We ran RPBE on Ti diffusion along the Σ11 (113)[1-10] symmetric tilt grain boundary in bcc Mo (remark: the same calculation in r2SCAN missed its lab check) and found that its segregation energy, E_seg, with respect to the most stable bulk site in Mo (negative for attraction) is -0.27 eV.